Computed values

With r2SCAN, we obtain for the point defect Hg_Zn in Cd2Zn2Se3Te in C2, No. 5 (1 in 8) a lattice constant a of 13.37 Å, a lattice constant b of 6.057 Å, a lattice constant c of 6.062 Å, a mean distance from the doped site to its 4 nearest neighbours of 2.696 Å and a change in volume per atom of 1.592 %.